LiTiB4 (P6/mmm, No. 191) | r2SCAN | calculated density: 3.05 g/cm^3 | formation energy ΔEcp relative to the most competing phases: 114 meV/atom | cohesive energy: 5.74 eV per atom | DOS at EF: 0.18 per eV per atom
Rb2CuFeF6 (I4/mmm) | r²SCAN+U | calculated density: 4.60 g/cm^3 | formation energy ΔEcp relative to the most competing phases: 51 meV/atom
Ca2Mg15Ag2 (R-3m, No. 166) | r2SCAN | V/N: 23.9 Å³ per atom
Si2As2H (Pbam) | r2SCAN | V/N: 21.4 Å³ per atom